[r²SCAN+rVV10] (111̄)-oriented monoclinic Li₂TiSe₃ surface (#12): surface energy = 0.50 J/m2
[DFT (r2SCAN)] LiPd (P-6m2): formation energy = -0.41 eV/atom
[DFT (r2SCAN)] orthorhombic ZnGa₂GeN₄ (#31), temperature: 500: lattice thermal conductivity along c at 500 K by the Boltzmann equation in r2SCAN = 48.98 W/(m K)
[DFT (r2SCAN)] Ti5Ge3 (P63/mcm): magnetic moment = 0.00 μB/atom
[DFT (r2SCAN)] monoclinic SrC₃Cl (#11), spin-orbit: if heavy: resistivity at 300 K of a square wire 8 nm wide in r2SCAN, with any correction for spin-orbit coupling = 23.7 μΩ cm
[r²SCAN+U] tetragonal copper monoxide (#127): magnetic moment = 0.25 μB/atom
[Meep, on r²SCAN with the gap of HSE06] orthorhombic Li₂In₂AlGe₂As (#36): wire grid's extinction ratio at 365 nm = 46.8 dB, wire grid's transmittance at 365 nm = 61 %
[r²SCAN+rVV10] ZrCoBe (P63/mmc): formation energy = -0.14 eV/atom
[r²SCAN+rVV10] tetragonal Na₂BaS₄ (#140): volume = 24.4 Å³/atom
[DFT (r2SCAN)] Zn2SbI (I-42d): volume = 31.0 Å³/atom
[r²SCAN+rVV10] orthorhombic diamminedichlorocadmium (#35): density = 2.77 g/cm³, energy above competing phases = -59 meV/atom, cohesive energy = 3.24 eV/atom
[Boltzmann equation in r²SCAN+U, with W's mass set to 96] orthorhombic WMoO₄ (#65), temperature: 300, mass of: W, mass: 96.0 (remark: without scattering by spins): mean lattice thermal conductivity at 300 K by the Boltzmann equation in r2SCAN+U, with one element's mass changed = 42.43 W/(m K), lattice thermal conductivity in its best direction at 300 K by the Boltzmann equation in r2SCAN+U, with one element's mass changed = 66.26 W/(m K), lattice thermal conductivity in its worst direction at 300 K by the Boltzmann equation in r2SCAN+U, with one element's mass changed = 30.48 W/(m K), ratio of the best direction's lattice thermal conductivity to the worst's at 300 K by the Boltzmann equation in r2SCAN+U, with one element's mass changed = 2.17, mean lattice thermal conductivity with one isotope of each element at 300 K by the Boltzmann equation in r2SCAN+U, with one element's mass changed = 44.02 W/(m K), lattice thermal conductivity along a at 300 K by the Boltzmann equation in r2SCAN+U, with one element's mass changed = 30.48 W/(m K)